Simulation summary

According to rev-vdW-DF2//r2SCAN+rVV10, the reaction O-H* + Si2H6 → O-SiH3* + SiH4 on SiOCH, modeled as methylated amorphous SiO2 with 2.8 Si-CH3 and 1.4 OH per nm² (1.45 nm² cell) (remark: not checked against measurements; one patch of a glass that a learned potential made; the slab may have a lower form) has an adsorbed-product state energy with respect to the isolated reactants of -1.16 eV, a ΔE_r for non-interacting reactants going to non-interacting products of -1.06 eV and an E_des of the gaseous product of 0.10 eV.
At the ωB97M-V//r2SCAN+rVV10 level, the reaction Ru(EtCp)* + H2 → RuH* + EtCpH on amorphous Si3N4 with 4.3 NH2 and 4.3 NH per nm², carrying the product of N-H* + Ru(EtCp)(dmpd) → N-Ru(EtCp)* + Hdmpd (1.16 nm² cell) (remark: not checked against measurements; its edge-sharing tetrahedra may be unusually reactive; one patch of a glass that a learned potential made; the precursor's own reaction is doubtful; the reference surface relaxed to a lower form; the slab has a lower form; the surface rearranged as it relaxed) shows an adsorbed-product state energy with respect to the isolated reactants of 0.60 eV, a ΔE_r for non-interacting reactants going to non-interacting products of 2.99 eV and an E_des of the gaseous product of 2.38 eV.
At the rev-vdW-DF2 level, CH3CH(CH3)O(a) → CH3C(CH3)O(a) + H(a) on the Si-terminated (111) face of TiSi2, Strukturbericht C54 (remark: not checked against measurements) shows an energy of reaction with all species adsorbed separately of 0.46 eV.
At the rev-vdW-DF2 level, Al(N(CH3)2)3Br(ad) → Al(N(CH3)2)3(ad) + Br(ad) on Al3Ti(110) (Al-terminated) (remark: this method puts whole depositions too far uphill) shows an energy of reaction with all species adsorbed separately of -0.28 eV.
At the rev-vdW-DF2 level, the reaction Ru(C2H4)Cp(CO)2* → RuCp(CO)2* + C2H4* on Ru(10-11) (remark: this method puts whole depositions too far uphill; a ligand is bound by another atom than usual) shows an energy of reaction with all species adsorbed separately of -0.04 eV.
At the optB88-vdW//r2SCAN+rVV10 level, the reaction HfCl4 → HfCl4* (between the inhibitors) at a full inhibitor layer of (dimethylamino)trimethylsilane (bound by SiMe3(NMe2) + H* → SiC3H9* + C2H7N; 3.4 per nm²), less one molecule per cell, on a-InGaZnO4 slab with 6.9 surface OH per nm² (1.16 nm² cell) (remark: not checked against measurements; one patch of a glass that a learned potential made; the slab has a lower form) shows an adsorbed-product state energy with respect to the isolated reactants of -2.07 eV.
According to RPBE//rev-vdW-DF2, the reaction SiH3I* → SiH2I* + H* on Si-terminated TaSi2(10-12) (remark: not checked against measurements) has an energy of reaction with all species adsorbed separately of -0.87 eV.
According to rev-vdW-DF2 on r2SCAN+rVV10 geometries, the reaction Si-Si + HF → Si-F + H-Si of one molecule with one Si-Si bond in amorphous SiO_x network with stoichiometry x = 1.5 (represented by Si44O66) (mean over 3 typical bonds) (remark: the same calculation in r2SCAN+rVV10 missed its lab check on reaction energies; the glass is a bond-switching model) has a reaction energy ΔE referenced to the isolated molecule and the bare glass, negative if favorable of -0.56 eV.
At the r2SCAN+rVV10//rev-vdW-DF2 level, Br loss from adsorbed MoO2(NH)Br2 to give MoO2(NH)Br* and Br* on β-Mo2N(001) with Mo/N termination (remark: this method puts whole depositions too far uphill; the program warned about an electronic state) shows an energy of reaction with all species adsorbed separately of -1.50 eV.
At the rev-vdW-DF2 level, the reaction Al(Me-amd)I2* → AlI2* + Me-amd* on Al-terminated θ-CuAl2(001) (Me-amd: N,N'-dimethylacetamidinate) (remark: this method puts whole depositions too far uphill) shows an energy of reaction with all species adsorbed separately of 0.00 eV.
At the optB88-vdW//rev-vdW-DF2 level, the reaction AlH2Br* → AlH2* + Br* on Al-terminated Al3Ta(110) (remark: this method puts whole depositions too far uphill) shows an energy of reaction with all species adsorbed separately of 0.49 eV.
At the optB88-vdW//rev-vdW-DF2 level, *Mo(PF2) → *Mo + *PF2 on Mo(110) (remark: this method puts whole depositions too far uphill) shows an energy of reaction with all species adsorbed separately of -0.11 eV.
At the rev-vdW-DF2//r2SCAN+rVV10 level, the reaction Hf(MeCp)2Me(OMe) → C14H19HfO* + H* (by C-H scission; Hf(MeCp)2Me(OMe) = methoxo(methyl)bis(methylcyclopentadienyl)hafnium) at a full inhibitor layer of ethanol (bound by EtOH → C2H5O* + ½ H2; 6.7 per nm²), less one molecule per cell, on clean W(110) (1.48 nm² cell) (remark: not checked against measurements; a product has no bond to the surface, and might desorb; the reference layer relaxed to a lower form) shows an adsorbed-product state energy with respect to the isolated reactants of 0.60 eV.
At the rev-vdW-DF2//r2SCAN+rVV10 level, the reaction Br* + H* → HBr(g) (recombinative desorption) at two neighbouring atoms of a step's edge (Si-Br and Si-H) on H-covered 4H-SiC(000-1) with bilayer steps, apart from the reacting sites (2.62 nm² cell) (remark: not checked against measurements; a structure isn't fully relaxed; its electronic state is in doubt) shows a reaction energy ΔE_r to the isolated products of 4.02 eV and a desorption energy of the gas-phase product of 0.28 eV.
According to optB88-vdW//rev-vdW-DF2, Ni(cyclo[CCHCHCHCH])(NO)* → Ni(NO)* + cyclo[CCHCHCHCH]* on the Al/Ni-terminated NiAl(110) surface (remark: this method puts whole depositions too far uphill) has an energy of reaction with all species adsorbed separately of 0.92 eV.
At the r2SCAN+rVV10//rev-vdW-DF2 level, the reaction Mo(CO)6* → Mo(CO)5* + CO* on Si-terminated tetragonal MoSi2(112) precovered with 2.4 Cl per nm² (1.65 nm² cell) (remark: this method puts whole depositions too far uphill) shows an energy of reaction with all species adsorbed separately of -0.77 eV.
At the rev-vdW-DF2//r2SCAN+rVV10 level, the reaction O-H* + MoOCl4 → O-MoOCl3* + HCl on amorphous RuO2 film on Ru(0001) bearing 3.8 OH/nm² (model of the native oxide on Ru) (1.57 nm² cell) (remark: not checked against measurements; its electronic state is in doubt; one patch of a glass that a learned potential made; other bonds change too) shows an adsorbed-product state energy with respect to the isolated reactants of -1.61 eV, a ΔE_r for non-interacting reactants going to non-interacting products of -1.15 eV and an E_des of the gaseous product of 0.46 eV.
According to rev-vdW-DF2, the reaction Si2* → 2 Si* on Si-terminated tetragonal WSi2(112) (remark: not checked against measurements; the surface itself rearranges) has an energy of reaction with all species adsorbed separately of 0.19 eV.
At the r2SCAN on r2SCAN+rVV10 geometries level, the reaction Al-N + NH3 → Al-NH2 + H-N of one molecule with one Al-N bond in AlN in non-crystalline form (at one 1.86 Å bond picked for a low transition state, with the attacked Al bonded to 4 N, and the leaving N to 4 Al at angles of 86°, 107° and 162° to the bond) (remark: the same calculation in r2SCAN+rVV10 missed its lab check on reaction energies; a learned potential made the glass; other bonds change too; the search is unsure in glasses with a metal; the attacked bond doesn't fully break) shows a reaction energy ΔE referenced to the isolated molecule and the bare glass, negative if favorable of 0.03 eV.
At the r2SCAN+rVV10//rev-vdW-DF2 level, Mo(CO)2(a) → Mo(CO)(a) + CO(a) at the Si-terminated Mo3Si(110) surface (remark: this method puts whole depositions too far uphill) shows an energy of reaction with all species adsorbed separately of 0.18 eV.
At the r2SCAN+rVV10//rev-vdW-DF2 level, the reaction Hf(CH3)2(Cp)* → Hf(CH3)(Cp)* + CH3* on Si-terminated HfSi(210) (axes b < c < a) (remark: this method puts whole depositions too far uphill) shows an energy of reaction with all species adsorbed separately of 0.39 eV.
At the optB88-vdW//rev-vdW-DF2 level, the reaction Al(C2H5)(EtCp)* → Al(EtCp)* + C2H5* on Al-terminated RuAl(100) (remark: this method puts whole depositions too far uphill) shows an energy of reaction with all species adsorbed separately of 0.33 eV.
According to rev-vdW-DF2, the reaction SiCl* + H* → HCl* + Si* on Si-terminated ZrSi2(021) (axes c < a < b) (remark: not checked against measurements) has an energy of reaction with all species adsorbed separately of 1.60 eV.
At the RPBE//r2SCAN+rVV10 level, the reaction 2 P (top layer) → P2(g) + a dimer vacancy (desorption of a group V dimer) at the two atoms of one dimer (bare P and bare P) on clean Ge(001)-(2×1) with a top layer of P (2.56 nm² cell) (remark: not checked against measurements; for the first to leave a perfect terrace) shows a reaction energy ΔE_r to the isolated products of 3.78 eV.
At the optB88-vdW//r2SCAN+rVV10 level, the reaction O-H* + CoCp2 → O-Co(C5H5)* + CpH (CoCp2 = bis(cyclopentadienyl)cobalt) on model native oxide of Cu: Cu2O(100), bridging OH coverage 5.6 per nm² (1.43 nm² cell) (remark: not checked against measurements; its electronic state is in doubt) shows a ΔE_r for non-interacting reactants going to non-interacting products of 0.60 eV and an E_des of the gaseous product of 0.77 eV.
At the ωB97M-V//r2SCAN+rVV10 level, the reaction O-H* + Hf(MeCp)2Me2 → O-Hf(MeCp)Me2* + MeCpH (Hf(MeCp)2Me2 = dimethylbis(methylcyclopentadienyl)hafnium) on a-Al2O3 slab with 7.2 surface OH per nm² (2.22 nm² cell) (remark: not checked against measurements; one patch of a glass that a learned potential made; the slab has a lower form) shows an adsorbed-product state energy with respect to the isolated reactants of -0.96 eV, a ΔE_r for non-interacting reactants going to non-interacting products of -0.26 eV and an E_des of the gaseous product of 0.69 eV.
At the r2SCAN+rVV10//rev-vdW-DF2 level, the reaction SiHF2* → SiHF* + F* on Ni/Si-terminated NiSi(111) (remark: not checked against measurements) shows an energy of reaction with all species adsorbed separately of -0.48 eV.
According to RPBE//rev-vdW-DF2, CCCHO(a) → CHCC(a) + O(a) on the Rh(211) facet (remark: not checked against measurements) has an energy of reaction with all species adsorbed separately of -0.29 eV.
According to PBE0-D3(BJ) on r2SCAN+rVV10 geometries, the reaction Ti-O + HF → Ti-F + H-O of one molecule with one Ti-O bond in TiO2 in non-crystalline form (at one 1.79 Å bond picked for a low product, with the attacked Ti bonded to 5 O, and the leaving O to 2 Ti at an angle of 138° to the bond) (remark: the same calculation in r2SCAN+rVV10 missed its lab check on reaction energies; a learned potential made the glass; other bonds change too; the search is unsure in glasses with a metal; the attacked bond doesn't fully break) has a reaction energy ΔE referenced to the isolated molecule and the bare glass, negative if favorable of -1.25 eV.
At the r2SCAN+rVV10//rev-vdW-DF2 level, the elementary step SiH2OCH(CH2N(CH3)2)(CH3)* → SiH2* + dmap* over Si-terminated NiSi2(111) (dmap: 1-dimethylamino-2-propoxide) (remark: not checked against measurements) shows an energy of reaction with all species adsorbed separately of -0.09 eV.
According to optB88-vdW//r2SCAN+rVV10, the reaction Mo(MeCp)(CO)2(NO) → O* + C8H7MoNO2* (Mo(MeCp)(CO)2(NO) = dicarbonyl(methylcyclopentadienyl)(nitrosyl)molybdenum) on clean Cu(111) (0.88 nm² cell) (remark: not checked against measurements) has a ΔE_r for forming the adsorbed products from the non-interacting reactants, with the surface annealed of -1.67 eV.
At the rev-vdW-DF2 level, the reaction CH3CH(C)NCHCNCCH* → CH3CH(C)NCHCNC* + CH* on Ni(111) (remark: not checked against measurements) shows an energy of reaction with all species adsorbed separately of -0.23 eV.